MgZr (P4/nmm) was studied in DFT-PBEsol, where its E_f equals 0.0 eV atom⁻¹. Al3VO4Cl4 (Fmm2) was studied in BEEF-vdW, where its E_f equals -2.3 eV atom⁻¹. CoNiCu4 (P4/mmm) was studied in DFT-PBEsol, where its E_f equals 0.1 eV atom⁻¹. CsCdP (P63/mmc) was studied in DFT-PBEsol, where its E_f equals -0.3 eV atom⁻¹. Within DFT-HSE06, Na2Li2Ca4SbAsP2 (Pm) is found to have an E_f of -1.0 eV atom⁻¹. Ti3Co (P63/mmc) was studied in PET-OMat-S (machine-learned potential), where its E_f equals 0.0 eV atom⁻¹. Within DFT-r2SCAN, SrMg2In (F-43m) is found to have an E_f of -0.2 eV atom⁻¹. Within DFT-HSE06, CoPdNi4 (F-43m) (remark: doubtful) is found to have an E_f of 0.0 eV atom⁻¹.